GGA-PBEsol predicts that CaFePtSi2 (#119) has a volume of 15.8 Å³ per atom.
r2SCAN+D3(BJ) predicts that As2Ga2InN (#44) (remark: doubtful: it includes the strain energy of another functional's geometry) has a formation energy of -0.22 eV per atom.
r2SCAN+D3(BJ) gives C34H24Se2 (#15) a density of 1.664 g/cm³, a mean distance to the nearest neighbour of 1.160 Å, a lattice constant a of 28.20 Å, a lattice constant b of 5.417 Å, a lattice constant c of 17.42 Å and a β of the conventional cell of 117.6 °.
r²SCAN predicts that As2BiCa4Mg2Sb (#8) has a volume of 28.4 Å³ per atom.
GGA-PBEsol gives MgCo2AsP (Cm) (remark: doubtful: it relaxed to a cell whose proportions differ from the given one's by over 8%) a formation energy of -0.50 eV per atom.
DFT-LDA gives a nanosheet of chromium ditelluride (CrTe2) a work function of 5.14 eV.
HSE predicts that cadmium gallium telluride (CdGa2Te4) (#111) (remark: doubtful: it includes the strain energy of another functional's geometry) has a formation energy of -0.47 eV per atom.
GGA-PBEsol predicts that Ag2Al4CoNi (#99) has an elastic constant C13 of 121.7 GPa, an elastic constant C33 of 145.5 GPa, an elastic constant C44 of 67.24 GPa, a largest spin moment on one atom of 0.487 μB, a Poisson's ratio (Hill average) of 0.334 and a longitudinal speed of sound in a polycrystal of 5.508 km/s.
HISS gives MnGeN2 (P63/mmc) a bulk modulus of 215 GPa.
HSEsol gives Ni2RuSc4Zn (#166) a density of states within about 0.2 eV of the Fermi level of 0.447 states/eV per atom.
PET-OMAD-S+D3(BJ) (machine-learned potential) predicts that Hf3N8Si3 (#5) has a shear modulus (Hill average) of 77.65 GPa, a Young's modulus (Hill average) of 203.8 GPa, a Poisson's ratio (Hill average) of 0.312, a longitudinal speed of sound in a polycrystal of 6.085 km/s, a transverse speed of sound in a polycrystal of 3.180 km/s and an elastic Debye temperature of 472.0 K.
vdW-DF-cx gives Ag2Al4IrPt (#99) a density of states within about 0.2 eV of the Fermi level of 0.301 states/eV per atom.